Crystal & System & Theory & Remark & Result \\
\hline
SiO₂ on (001) silicon (model 3) & Si atom (bonded to 4 Si at 2.34 to 2.35 Å; 2.6 Å from the defect's centre; 8.8 Å into the Si from the interface) at interstitial H (charge -1; 8.9 Å into the Si from the interface) in a stack & r²SCAN ΔSCF on HSE06 geometries & atoms' shifts narrowly missed their lab check; one small model of the interface; the frozen core made Si's shifts 12% too large in test molecules & Si 2p BE shift (zero at the mean line inside defect-free Si) -0.59 eV \\
silicon & interstitial iridium, charge -1, atom: Si with 4 Si at 2.30 to 2.45 Å and 1 Ir at 2.37 Å, 2.4 Å from the defect & r²SCAN ΔSCF & such values missed their lab check; one k-point can split like atoms by about 0.3 eV; the frozen core may make Si's shifts 10 to 20% too large & Si 2p binding energy shift with respect to the pristine bulk -0.44 eV; initial-state Si 2p binding-energy shift with respect to the pristine crystal -0.33 eV; final-state contribution to the Si 2p core-level shift relative to the perfect crystal -0.11 eV \\
SiO₂ on the polar planes of SiC (4H polytype) & Si atom (bonded to 4 O at 1.61 to 1.62 Å; 4.2 Å from the defect's centre; 5.1 Å into the amorphous SiO2 from the interface at the C face (000-1) of 4H-SiC) at interstitial H (charge +1; 3.8 Å into the amorphous SiO2 from the interface at the Si face (0001) of 4H-SiC) in a stack & HSE06 ΔSCF & atoms' shifts narrowly missed their lab check; one small model of the interface; a bond of the stack has broken; the frozen core made Si's shifts 12% too large in test molecules; includes this model's interface dipole & ΔBE(Si 2p) vs. the interior average of defect-free 4H-SiC 3.15 eV \\
lanthanum-doped HfO₂/SiO₂ on (001) silicon & Si atom (bonded to 4 Si at 2.33 to 2.37 Å; 1.9 Å into the Si from the Si/SiO2 interface at the channel's lower face) in a stack & PBEsol ΔSCF on HSE06 geometries & atoms' shifts narrowly missed their lab check; one small model of the interface; the frozen core made Si's shifts 12% too large in test molecules & EB − ⟨EB⟩ for Si 2p (average taken inside the Si layer) -0.24 eV; Si 2p BE shift due to initial-state effects, relative to the average BE inside the Si -0.34 eV; core-hole screening contribution to the Si 2p shift with respect to the average line inside the elemental silicon 0.10 eV \\